Calculated properties

r²SCAN predicts that the (100) surface of CoPdNiSi6 (Imm2) (3.8 Å film) (remark: doubtful) has a density of states within about 0.2 eV of the Fermi level of 0.283 states/eV per atom. PET-OMat-S (machine-learned potential) predicts that TaTe$_{8}$Zr$_{3}$ (P2/m) (remark: doubtful: it includes the strain energy of another functional's geometry) has a formation energy of -0.72 eV per atom. GGA-PBE predicts that a v$_{Sc}^{0}$ center in Al$_{2}$LaO$_{6}$Sc (Imm2) (supercell of 40 atoms) has a net spin moment of the cell of 3 μB and a largest spin moment on one atom of 0.254 μB. vdW-DF-C09 gives CSSiZn (R3m) (remark: doubtful: it includes the strain energy of another functional's geometry) a formation energy of 0.26 eV per atom. r²SCAN predicts that a (010)-oriented CoNi$_{2}$Pt$_{2}$ surface (Imm2) (7.2 Å thick film) has a magnetic moment of 0.88 μB per atom. GGA-PBEsol predicts that the (110) surface of LiBeIrCu (F-43m) (5.9 Å film) has a density of states within about 0.2 eV of the Fermi level of 0.423 states/eV per atom. GGA-PBE predicts that substitutional vanadium on the tantalum site in MoS$_{2}$TaTe$_{2}$ (P$\bar{6}$m2) (on 1 of 4 sublattice sites) has a density of states within about 0.4 eV of the Fermi level of 0.506 states/eV per atom, a spin polarisation near the Fermi level of -10.16 %, a net spin moment of the cell of 2.219 μB and a largest spin moment on one atom of 1.427 μB. PW91 predicts that a (001)-oriented CaC2-type barium dioxide surface (13.8 Å thick film) has an electron affinity of 1.70 eV.